Calculated properties

Task: estimate the GGA-PBEsol result for PrHg2 (P6/mmm) (remark: not the ground state).
Answer: calculated band gap 0.00 eV

Task: estimate the AM05 result for wurtzite BAs (P6_3mc).
Answer: calculated band gap 1.05 eV
When BAs (cubic, F-43m) is measured, the band gap is 1.81 eV.